DFT results

DFT (PBE) predicts that a (010) film of ZrHfSi<sub>2</sub> (thickness: approx. 11 Å, indexing: ordered cell, substitution: Ta for outermost Zr) has an average DOS within approximately ±0.2 eV of the Fermi level of 0.659 states/eV per atom.
WC gives Si<sub>As</sub> in Nb<sub>4</sub>AsP<sub>3</sub> [Pmm2] (1 out of 4) an average DOS within approximately ±0.4 eV of the Fermi level of 0.332 states/eV per atom.
PET-OMat-S+D3(BJ) (machine-learned potential) gives ZrHf<sub>2</sub>S<sub>6</sub> [C2/m] an isotropic shear modulus μ (Hill approximation) of 28.67 GPa and a Young's modulus (Voigt–Reuss–Hill average) of 70.11 GPa.
DFT-LDA predicts that PbNCSCl [P2<sub>1</sub>/m] has a theoretical band gap of 2.62 eV.
DFT-LDA predicts that Cd<sub>Cu</sub> in copper indium oxide (CuInO<sub>2</sub>) [C2/m] (doped at 1 in 9, biaxially strained by +0.75% in the (11-20) plane) (remark: doubtful: it includes the strain energy of another functional's geometry) has a substitutional energy of -0.04 eV.
DFT-LDA predicts that TaSiC<sub>2</sub> [R3m] (remark: doubtful: it includes the strain energy of another functional's geometry) has an enthalpy of formation of 0.08 eV/atom.
PET-MAD-S 1.6 (machine-learned potential) predicts that ZrTe [P-6m2] has a bulk modulus B<sub>0</sub> of 91 GPa.
BLYP gives Va<sub>Sr</sub><sup>0</sup> in C15 Al<sub>2</sub>Sr (24-atom simulation cell, Al-rich chemical potentials) (remark: doubtful: it includes the strain energy of another functional's geometry) a formation energy E<sub>f</sub> of 0.08 eV.
PBE+D3(BJ) predicts that A7 phosphorus has an average DOS within approximately ±0.4 eV of the Fermi level of 0.180 states/eV per atom.
DFT (PBEsol) predicts that Te<sub>As</sub> (next to 1 Al and 3 Ga) in AlGa<sub>2</sub>As<sub>3</sub> [Imm2] (doped at 1 in 15, biaxially strained by +0.75% in the (001) plane) (remark: doubtful) has a unit-cell parameter c of 5.701 Å.
revPBE gives a (010) film of iron diantimonide (FeSb<sub>2</sub>) (around 10 Å in thickness) a vacuum work function of 4.50 eV.
hybrid DFT (HSE06) gives Ge<sub>2</sub>TeS [Pm] (remark: doubtful: it includes the strain energy of another functional's geometry) a mixing energy relative to GeTe and GeS in the R3m structure of -45.63 meV per atom.